DFT results

- TlGeTe3 (P-31m): DFT (r2SCAN) average DOS within approximately ±0.2 eV of the Fermi level 0.365 states/eV per atom
- BaOsN3 (No. 26): mBEEF formation energy -0.18 eV per atom
- Ni2In-type strontium difluoride (No. 194): DFT (r2SCAN) theoretical smallest valence-to-conduction band gap at the same k-point 6.998 eV
- Cu2HgSiS4 (I-42m), at 6 GPa: DFT (r2SCAN) me* 0.21 m₀
- Si3Ge7 (No. 119), under uniaxial strain of +2.4% in the [100] direction: MGGAC theoretical smallest valence-to-conduction band gap at the same k-point 0.772 eV
- metallic silver (No. 166): SOGGA average DOS within approximately ±0.2 eV of the Fermi level 0.269 states/eV per atom, average band velocity magnitude at EF 13.30 10⁵ m/s
- Mg2Cd2S3Se (No. 160): DFT (r2SCAN) formation energy -1.19 eV per atom
- AgCu2In5 (Cm), -0.8% biaxial strain in the (001) plane: DFT (LDA) (remark: doubtful: the k-mesh, or the interpolation on it, may be too coarse) average DOS within approximately ±0.2 eV of the Fermi level 0.336 states/eV per atom
- Mg2AlSi2 (No. 71), under uniaxial strain of -1.6% in the [010] direction: optB88-vdW theoretical band gap Eg 0.00 eV
- NaTe (No. 194), at p = 0.5 GPa: hybrid DFT (HSE06) (remark: doubtful: the cell's symmetry or starting geometry may have kept it from a lower structure) theoretical band gap Eg 0.00 eV
- Co3PtNi2 (No. 10): DFT (r2SCAN) cell volume per atom 11.7 Å^3/atom
- Ga2AlAs3 (No. 119), (001) biaxial strain, ε = +2.4%: DFT (LDA) energy difference ΔE with respect to the unstrained lattice 8.392 meV/atom, average in-plane stress (tensile positive) 2.607 GPa
- C2H4O2SSe (No. 7): DFT (LDA) hole effective mass (harmonic mean over directions) 1.564 m₀
- MnNi2Al4 (No. 166): PET-OMat-S (machine-learned potential) (remark: without LO-TO splitting) highest optical phonon frequency at Γ 359 1/cm
- Hg2Li2SrP2 (R-3m): DFT-PBEsol formation energy -0.43 eV per atom
- BTe3O3F15 (No. 176), (0001) biaxial strain, ε = -3%: r²SCAN+D3(BJ) me* 1.06 m₀